We ran r2SCAN ΔSCF on r2SCAN+rVV10 geometries on a surface Hf atom (bonded to 6 O, and to N of the adsorbate; 3.0 Å below the adsorbate-free surface's top heavy atom) beside reacted Hf(NMe2)4 (turned into C8H25HfN4 (with H from the slab, on Hf and O)) on amorphous HfO₂ surface with OH at an areal density of 6.7 nm⁻² (0.84 nm⁻² coverage) (remark: its lab check passed, but had no case like this; one small patch, and a learned potential made the glass; other products may be lower; less sure for a transition metal in a compound) and found that its Hf 4f7/2 chemical shift referenced to the substrate's own Hf 4f7/2 line is 0.47 eV, its Hf 4f7/2 core-level shift excluding final-state screening, relative to the same line of the substrate is 0.52 eV and its final-state (screening) contribution to the Hf 4f7/2 binding energy shift from the substrate line is -0.05 eV.

When the etch step (*Si)3SiF + CF3(g) → (*Si)2SiF(CF3) + *Si• (CF3• breaking the Si-Si back bond) on Si(111) with one F bonded to every outermost Si atom (lateral cell area of 1.15 nm²) is calculated with r2SCAN+rVV10 (remark: its electronic state is in doubt), the new Si–C bond length in the product is 1.95 Å.

When interstitial H in amorphous Ga-Zn-O with an Ga/Zn atomic ratio of 1/2 (q = -1, H–Zn = 1.60 and 1.76 Å, nearest O at 2.60 Å from H) is calculated with r²SCAN (remark: a learned potential made the glass; this method's wavenumbers just missed their lab check), the highest harmonic wavenumber of H is 1616 cm-1 and the Bader atomic charge of H is -0.39 e.

We ran r2SCAN+rVV10 on the reaction O-Hf(C5H5)(NMe2)2* + H2 → O-HfH(C5H5)(NMe2)* + HNMe2 (co-reactant's ligand exchange; following O-H* + HfCp(NMe2)3 → O-Hf(C5H5)(NMe2)2* + HNMe2; the grafted Hf is bonded to one O of the surface) on hydroxylated α-cristobalite SiO₂(101) with 4.9 single silanols per nm² (1.63 nm² slab cell) (remark: other bonds change too) and found that its change in the reaction energy on including ZPE, for separated reactants going to separated products is 0.18 eV.

When CH₂CCH₂* dissociation to CH₂CCH* + H* at the (10-11) surface of ruthenium is calculated with RPBE//rev-vdW-DF2 (remark: not checked against measurements), the reaction energy for separately adsorbed reactants and products is -0.48 eV.

We ran PW6B95-D3(BJ)//ωB97X-D3(BJ) on SiH₂I₂ + SiH₂Cl₂ → SiHClI₂ + SiH₃Cl (gas-phase ligand exchange) (remark: not checked against measurements) and found that its ΔrH(298 K) is 5.1 kJ/mol.

We ran r²SCAN on a free-standing [100] nanowire (d = 0.83 nm) of Rh (Fm-3m) (periodic cell containing 15 atoms) (remark: magnetic here, unlike the bulk, perhaps spuriously) and found that its average relaxation-induced bond strain with respect to the ideal as-cut geometry is -1.6 % and its maximum wire width measured from nucleus to nucleus is 7.8 Å.

When an adlayer of TiCp on Al-terminated γ-TiAl(110) (simulation cell of 1.83 nm² in the surface plane) is calculated with r2SCAN+rVV10//rev-vdW-DF2 (remark: not checked against measurements; the energy of spin polarization is rev-vdW-DF2's; the program warned about an electronic state; the slab's lower magnetic state isn't used), the ΔEf per adsorbate at 0.5 nm^-2 vs. Ti(s), CH₄(g), H₂(g), mean is 4.37 eV, the ΔEf per adsorbate at 1.1 nm^-2 vs. Ti(s), CH₄(g), H₂(g), mean is 4.36 eV, the ΔEf per adsorbate at 1.6 nm^-2 vs. Ti(s), CH₄(g), H₂(g), mean is 4.33 eV, the ΔEf per adsorbate at 2.2 nm^-2 vs. Ti(s), CH₄(g), H₂(g), mean is 4.31 eV, the ΔEf per adsorbate at 3.3 nm^-2 vs. Ti(s), CH₄(g), H₂(g), mean is 4.50 eV and the ΔEf per adsorbate at 3.8 nm^-2 vs. Ti(s), CH₄(g), H₂(g), mean is 4.59 eV.

When cyclo[C(CHCH)CHCHCHCHCH]* + O* → cyclo[C(CHCH)CCHCHCHCH]* + OH* on Mo(321) is calculated with harmonic transition-state theory on RPBE//rev-vdW-DF2 (remark: the barrier may be too low, as DFT didn't follow the whole path), the lg(k_rev/s⁻¹) at 300 °C, site-normalised, unit coverages is 7.8.

We ran HSE06 (partly with r2SCAN force constants) + T-matrix and Boltzmann transport on Cu substituting for Si in zinc-blende SiC (neutral defect with 3 unpaired electrons, concentration 1 × 10²⁰ cm⁻³) (remark: the same calculation in r2SCAN missed its lab check; leaves out scattering by the defect's spin or reorientation; from a small supercell, whose images affect the defect strongly) and found that its mean phonon scattering rate at 2 THz due solely to defect-induced IFC changes is 0.099 ns⁻¹, its mean phonon scattering rate at 3 THz due solely to defect-induced IFC changes is 0.54 ns⁻¹, its mean phonon scattering rate at 4 THz due solely to defect-induced IFC changes is 1.9 ns⁻¹, its mean phonon scattering rate at 6 THz due solely to defect-induced IFC changes is 21 ns⁻¹, its mean phonon scattering rate at 8 THz due solely to defect-induced IFC changes is 140 ns⁻¹ and its mean phonon scattering rate at 12 THz due solely to defect-induced IFC changes is 96 ns⁻¹.

We ran HSE06 (relaxed in HSE06) + transition-state theory with r2SCAN prefactors on an O vacancy in amorphous InGaZnO4 (cooled at 3 K/ps) (168-atom sample no. 1) (remark: a learned potential made the glass; not checked against measurements; the highest saddle's energy is only estimated) and found that its log₁₀(D / cm² s⁻¹) in charge state +2 at 100 °C is -21.3, its log₁₀(D / cm² s⁻¹) in charge state +2 at 200 °C is -16.8, its log₁₀(D / cm² s⁻¹) in charge state +2 at 300 °C is -13.9 and its log₁₀(D / cm² s⁻¹) in charge state +2 at 400 °C is -12.0.

We ran r2SCAN+rVV10 on cyclohexene adsorbed on bare Cu(111) (molecularly adsorbed at 1.14 per nm²) and found that its net charge of the adsorbed species by Bader partitioning is 0.01 e and its ΔΦ_ads is -1.07 eV.

We ran HSE06 + Boltzmann transport with a constant relaxation time on Li₃Al₂ (R-3m) (relaxed using the r2SCAN functional) (remark: the same calculation in r2SCAN missed its lab check on Hall coefficients for a constant mean free path) and found that its ordinary low-field Hall coefficient RH for B ∥ a at 295 K (negative for electrons) is 1.75 ×10⁻¹⁰ m³/C, its low-field ordinary Hall coefficient RH at 295 K for B ∥ c is 4.38 ×10⁻¹⁰ m³/C and its direction-averaged ordinary low-field Hall coefficient RH at 295 K (negative for electrons) is 2.62 ×10⁻¹⁰ m³/C.

When the gas-phase reaction ZnBr2 + HF → ZnFBr + HBr is calculated with ωB97M(2)//PBE0-D3(BJ) (remark: not checked against measurements; the saddle lies below the separated products; the barrier from the reactants' complex may be much higher), the enthalpy of activation at 298 K (one step, relative to separated reactants) is 50.9 kJ/mol.

When the second transition state in the aqueous cleavage of the B-O bond of B(OH)2-OSi(OH)3 (a cluster model of borosilicate glass) by NH2OH (by its O) (3 further explicit waters, etchant at 1 mol/L, associative path; at this point: H transfer) is calculated with ωB97M-V/SMD//B3LYP-D4, the bond order (Wiberg) of the B–O linkage to the departing fragment is 0.58, the IAO atomic charge at the B centre is 0.88 e and the partial charge on the leaving oxygen from intrinsic atomic orbital analysis is -0.81 e.

We ran HSE06 on r2SCAN geometries on an H on metal at interstitial H (charge -1) in amorphous In-Zn oxide (In:Zn = 1:2) (remark: such values missed their lab check, which had only other elements; a learned potential made the glass; some sites may ionize in a larger cell; some sites aren't minima in HSE06; some sites include a lasting rearrangement of the glass; most sites probably have a lower form) and found that its ²H C_Q magnitude (mean of 8 sites) is 0.058 MHz, its lower end of the range of ²H C_Q magnitudes at 8 sites is 0.033 MHz, its highest absolute value of C_Q(²H) across 8 sites is 0.080 MHz and its site-to-site variation in the absolute ²H quadrupole coupling constant C_Q (1σ, 8 sites) is 0.015 MHz.

We ran r2SCAN+rVV10//rev-vdW-DF2 on the reaction CHCCHC* → CCHC* + CH* on Ir(111) (remark: the same calculation in rev-vdW-DF2 missed its lab check; a much lower path may exist) and found that its barrier height from the adsorbed reactant to the transition state is 1.34 eV.

We ran r2SCAN+rVV10 on the etch step (*N)2(*NH)SiF + HF(g) → (*N)2SiF2···*NH2 (HF adding across the Si-N back bond (to *NH); biaxially strained by +2%) on β-Si3N4(0001) with 6.0 NH2 and 6.0 NH per nm² (1.56 nm² cell) (remark: charges from the smooth valence density) and found that its overall Bader (AIM) charge on the atoms of gas-phase origin at the TS geometry is -0.26 e and its net charge of the gas-derived atoms from Bader analysis of the adsorbed product state is -0.36 e.

When Cu substituting for Ga in GaAs (q = -2) is calculated with r²SCAN, the As Bader charge averaged over 4 atoms located 2.4 Å from the center of the defect is -0.59 e and the Ga Bader charge averaged over 11 atoms located 4.0 Å from the center of the defect is 0.65 e.

We ran HSE on Bi substituting for In in bixbyite In₂O₃ (global-minimum configuration found for each charge state) (remark: its two charges lie on unlike sites or axes; not checked against measurements) and found that its charge-state transition level (2+/+) referenced to the VBM is 1.72 eV, its rate of change with pressure of ET − EV for the (+2/+1) level is 13 meV/GPa and its pressure coefficient of EC − ε(+2/+1) is 24 meV/GPa.

When an In atom (bonded to 5 O; to 6 O without the defect; 2.92 Å from the defect) at interstitial H (charge +1; as a hydroxyl; nearest metals In at 2.4 Å, In at 2.7 Å, In at 2.8 Å, In at 2.9 Å and In at 3.3 Å) in amorphous In-Zn oxide (In:Zn = 2:1) is calculated with r²SCAN (remark: not checked against measurements; a learned potential made the glass; without the cell's charged background, about 0.2 eV higher per unit of positive charge; with the core hole its sign may differ), the initial-state In 1s core-level shift (CLS) from the mean In binding energy in the defect-free film is -0.16 eV and the initial-state indium 1s core-electron binding energy minus that of the same atom without the defect is 0.24 eV.

We ran HSE on the oxygen vacancy with added hydrogen near the interface between HfO₂ and (001) silicon (0.3 Å into the amorphous HfO2 from interface 1, the upper (001) face of Si against HfO2) (remark: one site in one model; the defect moves or rebonds away from this site; a nearby site is lower; the passivant doesn't stay bonded at the defect; its depth differs with its charge; not checked against measurements) and found that its hydrogen binding energy referenced to the free atom for a Fermi level at the silicon conduction band edge (positive when bound) is 2.01 eV.

We ran B2GP-PLYP-D3(BJ)//ωB97X-D3(BJ) on dissociative attachment of a free electron to an isolated CuO molecule to form Cu⁻ and O (remark: not checked against measurements) and found that its thermodynamic energy threshold E_thr at 0 K is 1.62 eV.

We ran r2SCAN+rVV10 on the reaction [C4H12NSi]* + Mo(MeCp)(CO)2(NO) → [C4H12NSi]Mo(MeCp)(CO)(NO)* + CO (Mo(MeCp)(CO)2(NO) = dicarbonyl(methylcyclopentadienyl)(nitrosyl)molybdenum) at a full inhibitor layer of bis(dimethylamino)dimethylsilane (bound by SiMe2(NMe2)2 + H* → SiC4H12N* + C2H7N; 1.8 per nm²), less one molecule per cell, on a-Al₂O₃ slab with 7.2 surface OH per nm² (lateral cell area: 1.11 nm²) (remark: an unconfirmed saddle; one patch of a glass that a learned potential made; the slab has a lower form) and found that its Bader partial charge on the reacting N atom in the transition-state structure is -1.43 e, its Bader partial charge on the reacting Mo atom in the transition-state structure is 1.56 e and its Bader partial charge on the reacting C atom in the transition-state structure is 0.98 e.